Simulation summary

| Crystal | Space group | Case | Functional | Result |
|---|---|---|---|---|
| indium antimonide (InSb) | Pmmn, orthorhombic | [010] axis strained by -3%, remaining dimensions unchanged | GGA-PBE | mean distance to the closest neighbouring atom 2.981 Å; minimum first-shell distance around Sb 2.981 Å; maximum first-shell bond length around antimony 3.294 Å |
| La₂YLuO₆ | P2₁/c, monoclinic | ε_biax = +3% in the (001) plane, all other strains zero | GGA-PBE | mean distance to the closest neighbouring atom 2.296 Å; minimum first-shell distance around O 2.253 Å; maximum first-shell bond length around oxygen 2.614 Å |
| KLiNb2O6 | R3 | -3% biaxial strain in the (0001) plane, other dimensions held | GGA-PBE | mean distance to the closest neighbouring atom 1.960 Å; minimum first-shell distance around K 2.651 Å; maximum first-shell bond length around potassium 2.780 Å |
| Ge3N4 | P31c | +4.5% biaxial strain in the (0001) plane, other dimensions held | DFT-LDA | mean distance to the closest neighbouring atom 1.875 Å; minimum first-shell distance around Ge 1.868 Å; maximum first-shell bond length around germanium 1.902 Å |
| hcp iridium | - | ε_biax = -3% in the (0001) plane, all other strains zero | GGA-PBE | mean distance to the closest neighbouring atom 2.667 Å; minimum first-shell distance around Ir 2.667 Å; maximum first-shell bond length around iridium 2.708 Å |
| La₂ScAlO₆ | R3̄, rhombohedral | [11̄00] axis strained by +1%, remaining dimensions unchanged | GGA-PBEsol | mean distance to the closest neighbouring atom 2.027 Å; minimum first-shell distance around La 2.385 Å; maximum first-shell bond length around lanthanum 2.454 Å |
| SnSiO4 | Cmmm | +3% shear strain between [010] and [100] | GGA-PBEsol | mean distance to the closest neighbouring atom 1.840 Å; minimum first-shell distance around Sn 2.020 Å; maximum first-shell bond length around tin 2.080 Å |
| orthorhombic tridymite (silica) | C222₁, orthorhombic | ε_biax = -2.4% in the (100) plane, all other strains zero | GGA-PBEsol | mean distance to the closest neighbouring atom 1.612 Å; minimum first-shell distance around Si 1.605 Å; maximum first-shell bond length around silicon 1.624 Å |
| ordered CsSn₀.₅Si₀.₅O₂ | P3̄m1, trigonal | fixed Cs₂PbSiO₄ cell | GGA-PBEsol | mean distance to the closest neighbouring atom 2.412 Å; mean distance between the tin site and the 6 closest atoms 2.262 Å |
| α-tin monoxide | P4/nmm, tetragonal | ε_biax = +2% in the (001) plane, all other strains zero | rVV10 | mean distance to the closest neighbouring atom 2.289 Å; minimum first-shell distance around O 2.289 Å; maximum first-shell bond length around oxygen 2.289 Å |
| TiMoCoNi | F4̄3m, cubic | fixed TiMoCoAl cell | GGA-PBE | mean distance to the closest neighbouring atom 2.661 Å; mean distance between the nickel site and the 8 closest atoms 2.661 Å |
| FePt2 | I4/mmm | on the lattice of FeNi2 | GGA-PBE | mean distance to the closest neighbouring atom 2.434 Å; mean distance between the platinum site and the 12 closest atoms 2.534 Å |